Simulation summary

Formula	Symmetry	Functional	Result
Ir$_2$CoPdSi$_2$	No. 156	HSEsol	density of states within about 0.4 eV of the Fermi level 0.284 states/eV per atom; spin polarisation near the Fermi level -7.79 %; largest spin moment on one atom 2.146 μB
WTiMo2S8	Imm2	r2SCAN+D3(BJ)	lattice constant a 3.194 Å; lattice constant b 24.37 Å; lattice constant c 5.580 Å; density 5.200 g/cm³; mean distance to the nearest neighbour 2.400 Å; shortest distance from Mo to its first shell of neighbours 2.406 Å